Calculated properties

B-tantalum(V) oxide in C2/c, Sn on the Ta site (SnTa) by DD-RSH-CAM (remark: this method missed its lab check on levels) -> 300 K emission peak width (FWHM) for capture of a CBM electron by the 0 charge state 0.81 eV
ZrO2 (Pca2₁), biaxial strain +2% in the (001) film plane, domain-wall-free switching through Pbcm with oxygen anions penetrating the cation planes by r²SCAN (remark: the same calculation in r2SCAN+rVV10 missed its lab check; real films switch at far lower fields) -> intrinsic coercive field for forward switching, from the steepest slope of the energy path 14.6 MV/cm, intrinsic switching field from the maximum slope of the energy path, backward 14.6 MV/cm
α-quartz germanium oxide in P3_121, oxygen divacancy (VO–VO), lowest-energy configuration for each charge state by HSE06 (remark: not checked against measurements) -> lowest eigenvalue of the elastic dipole tensor in charge state 0 (positive for lattice expansion) -10.5 eV, median of the three elastic dipole tensor eigenvalues for the defect with charge 0 (positive when the crystal tends to expand) -2.9 eV, largest principal value of the elastic dipole tensor in charge state 0 (positive for lattice expansion) -0.9 eV
gaseous Mo(CO)4(NMe3)⁻, anion of: tetracarbonyl(trimethylamine)molybdenum by ωB97M-V//ωB97X-D3(BJ) -> spin multiplicity of the ground state 2
3-hexyne adsorbed on dried amorphous SiO2, with strained, exposed Si and 1.4 free OH per nm², intact molecule, surface coverage 0.69 nm^-2 by HSE06-D3//r²SCAN+rVV10 (remark: the same calculation in r2SCAN+rVV10 missed its lab check; one small patch, and a learned potential made the glass; the surface is metastable, as it has a lower form; at best metastable, as a reacted form is lower in r2SCAN+rVV10) -> adsorption energy, defined as E(adsorbate/surface) − E(surface) − E(free adsorbate) -0.90 eV
gas-phase dissociative ionization e⁻ + iPr-fmd → CH3CHNCHNCH(CH3)2 + CH3⁺ + 2 e⁻, parent molecule: the neutral radical of the N,N'-diisopropylformamidinato ligand by PBE0-D3(BJ)//ωB97X-D3(BJ) (remark: not checked against measurements) -> 0 K thermochemical threshold energy 11.22 eV
gas-phase dissociation (CH2SiH2)2⁺ → C2H7Si2⁺ (SMILES [CH]1[SiH2]C[SiH2]1) (rearranged) + H, parent molecule: 1,3-disilacyclobutane by ωB97M-V//ωB97X-D3(BJ) (remark: not checked against measurements) -> ΔE_diss(0 K) 1.48 eV
clean (100) face of silicon with p(2×2)-ordered buckled dimers, band of the symmetric C-H stretch of CH3 bonded to N (2 modes per cell) at the reacting site after the step SiMe3(NMe2) → SiMe3* + NMe2*, 1.2 nm² per periodic cell by PBEsol (remark: not checked against measurements; the product may have lower forms) -> IR intensity per cell with the field normal to the surface 19 km/mol
clean tungsten (110) surface, reaction Mo(CO)6 → Mo(CO)5* + CO* at a full inhibitor layer of bis(dimethylamino)dimethylsilane (bound by SiMe2(NMe2)2 → SiC4H12N* + C2H6N*; 1.3 per nm²), in-plane cell area 1.48 nm² by optB88-vdW//r²SCAN+rVV10 (remark: not checked against measurements; other bonds change too; the inhibitors move aside, over an unknown barrier) -> reaction energy before product desorption, relative to the separated reactants -1.81 eV
the fcc Rh(111) / about 15 Å of melt-quenched TaN / fcc Rh(111) junction, the lowest in energy of 3 small samples, listed from the bottom up, close-packed rows parallel, the two leads aligned by PBEsol + Landauer transport (remark: the same calculation in r2SCAN missed its lab check on sharp joins of pure metals; a learned potential made the glass) -> Sharvin-corrected specific resistance 7.24 fΩ m², electron reflection coefficient R (mean) 94.1 %, Landauer–Büttiker conductance per unit area 0.1300 ×10¹⁵ S/m²
amorphous HfO2 surface with an OH density of 6.7 nm⁻², tetrakis(dimethylamido)hafnium adsorbed on a full inhibitor layer of iodoethane (bound by EtI → C2H5* + I*; 1.7 per nm²), less one molecule per cell,, in-plane cell area 1.19 nm² by r²SCAN+rVV10 (remark: not checked against measurements; includes a rearrangement of the surface; one patch of a glass that a learned potential made) -> molecular adsorption energy (negative if bound) -1.57 eV
near-interfacial V_O defect containing 2 added H atoms, a-HfO2 on a-InGaZn4O7, within non-crystalline HfO2, 1.8 Å from interface no. 1 by HISS (remark: one site in one model; shallow levels aren't counted; the passivant doesn't stay bonded at the defect) -> charge state stable throughout the band gap of amorphous InGaZn4O7 4 e
low-density non-crystalline InGaZnO4 (mass density 4.75 g/cm³), O atom (bonded to 1 In, 1 Ga and 1 Zn; 3.52 Å from the defect) at an O vacancy holding two H (charge 0; as two H on metals; the missing O was bonded to 2 In, 1 Ga and 1 Zn; nearest metals Zn at 2.0 Å, Ga at 2.4 Å, In at 2.5 Å, In at 2.5 Å and Ga at 3.3 Å) by r²SCAN (remark: not checked against measurements; a learned potential made the glass; with the core hole its sign may differ) -> initial-state O 1s core-level binding energy shift relative to the O average in the defect-free film -0.35 eV, initial-state O 1s core-level binding energy shift relative to the same atom in the defect-free structure -0.08 eV
2H-WS2 in P63/mmc, In on W's site by r²SCAN+rVV10 -> d_NN(In–S) at q = 0 2.55 Å, displacement of In from the lattice site in charge state 0 0.06 Å, d_NN(In–S) at q = -2 2.53 Å, displacement of In from the lattice site in charge state -2 0.05 Å
ordered Mg0.5Cd0.5Ag in Fm-3m by r²SCAN (remark: not checked against measurements) -> ballistic conductance per unit area across the (001) plane 0.799 ×10¹⁵ S/m², ballistic conductance per unit area across the (110) plane 0.783 ×10¹⁵ S/m², ballistic conductance per unit area across the (111) plane 0.822 ×10¹⁵ S/m², mean ballistic G/A, averaged over all planes 0.800 ×10¹⁵ S/m²
gas-phase reaction GaMe3(NHMe2) → GaMe3 + HNMe2 by PBE0-D3(BJ) (remark: this method missed its lab check) -> bond dissociation enthalpy at 298 K 81.9 kJ mol⁻¹, entropy change of the reaction at 298 K and 1 bar 169 J/(mol K)